Within transition-state theory on r2SCAN+rVV10, the etch step (*Ge)(*GeH)(*Si)SiH + H2O(g) + H2O(g) → (*Ge)(*GeH)(*Si)Si(OH) + H2(g) + H2O(g) (H2O replacing H, with a second H2O as the proton's relay) on Si0.5Ge0.5(100)-(2×1), with one H on each dimer atom (at a site where one Si atom starts bonded to H at 1.49, Si at 2.36, Ge at 2.40, Ge at 2.45 Å, 1.22 nm² cell) (remark: this method missed its lab check on barriers; one random arrangement of the alloy) is found to have a log10 of the rate constant of crossing the barrier in s⁻¹ (from the adsorbed state, 25 °C) of -6.2, a log10 of the rate constant of crossing the barrier in s⁻¹ (from the adsorbed state, 250 °C) of 0.7 and a log10 of the rate constant of crossing the barrier in s⁻¹ (from the adsorbed state, 600 °C) of 4.3.

Cl substituting for Si at the Σ3 (112)[1-10] symmetric tilt grain boundary in fluorite CoSi2 (0.96 solutes per nm² of boundary) was studied in r2SCAN, where its shortest Cl-Co distance equals 2.22 Å, its shortest Cl-Si distance equals 2.64 Å, its Bader charge of the Cl solute equals -0.58 e and its expansion normal to the boundary, relative to the clean one equals 0.02 Å.

Within r2SCAN+rVV10, monolayer WS2 sandwiched between two MoS2 monolayers in AbA BcB CaC registry (lettered from the bottom) (stacking notation starts at the bottom, capitals mark anions, common in-plane lattice imposed on the layers) (remark: not checked against measurements) is found to have a theoretical band gap of 1.04 eV.

the gas-phase dissociative ionization e⁻ + GaCl2(NMe3) → GaCl(NMe3) + Cl⁺ + 2 e⁻ was studied in PBE0-D3(BJ)//ωB97X-D3(BJ) (remark: not checked against measurements), where its thermochemical threshold energy at 0 K equals 15.68 eV.